GeSi7 in P-43m, (111) surface, ending in GeSi3 over 4 Si, from the bulk band edges; DFT (r2SCAN); E_vac − E_CBM: 4.36 eV
monoclinic FeNbO4 in P2/c, (011) surface, ending in O over Fe, from the bulk band edges; hybrid DFT (HSE06); E_vac − E_CBM: 3.91 eV
La₃Bi₅O₁₂ (211) in #217, outermost layer La₂Bi₂O, subsurface O, from the bulk band edges; DFT (r2SCAN); E_vac − E_CBM: 1.85 eV
Al₂GeS (101) in #122, outermost layer half a layer of Al, subsurface S, Al and Ge, from the bulk band edges; DFT (r2SCAN); E_vac − E_CBM: 3.58 eV
Ba₆Mn₅O₁₆ (001) in #64, outermost layer half a layer of O, subsurface Mn, from the bulk band edges; r²SCAN+U; E_vac − E_CBM: 3.34 eV
Ag₂Ga₂Te₃S (110) in #5, outermost layer S, subsurface Ga, from the bulk band edges; r²SCAN+rVV10; E_vac − E_CBM: 4.55 eV
GaCrTeO6 in P42nm, (110) surface, ending in 3 O over Ga2Cr2Te2O6, from the bulk band edges; r²SCAN+U; E_vac − E_CBM: 5.14 eV
CsFeCl₄ (caesium tetrachloroferrate(III)) in #62, (001)-oriented surface, outermost layer Cl, subsurface Cl and CsCl₂, from the bulk band edges; r²SCAN+U+rVV10; E_vac − E_CBM: 5.09 eV
HgCd3Te4 in I-42m, (110) surface, ending in Cd2Te2 over HgCdTe2, from the bulk band edges; hybrid DFT (HSE06); E_vac − E_CBM: 4.43 eV
Ba3V4O13 in C2/c, (100) surface, ending in Ba over 2 O, from the bulk band edges; hybrid DFT (HSE06); E_vac − E_CBM: 2.05 eV
LiBa₃Ru₂O₉ (010) in #63, outermost layer Ba, subsurface half a layer of Li₂O₂ and 4 O, from the bulk band edges; DFT (r2SCAN); E_vac − E_CBM: 3.71 eV
Sr₂MnTe₂F₂ (201) in #115, outermost layer Sr, subsurface half a layer of F and Te, from the bulk band edges; hybrid DFT (HSE06); E_vac − E_CBM: 0.56 eV
C₁₀H₈CoN₂S₂ (110) in #15, outermost layer H, subsurface H, C, C, H, CoN, N, CH, C, S and C₂S, from the bulk band edges; hybrid DFT (HSE06); E_vac − E_CBM: 2.28 eV
Ba₂BiInS₅ (010) in #36, outermost layer S, subsurface S, from the bulk band edges; r²SCAN+rVV10; E_vac − E_CBM: 4.29 eV
BaCaCr₂O₈ (0001) in #164, outermost layer half a layer of Ba, subsurface O, from the bulk band edges; hybrid DFT (HSE06); E_vac − E_CBM: 2.55 eV
MgFe2O4 in Cmcm, (130) surface, ending in O over Mg, from the bulk band edges; r²SCAN+U; E_vac − E_CBM: 3.60 eV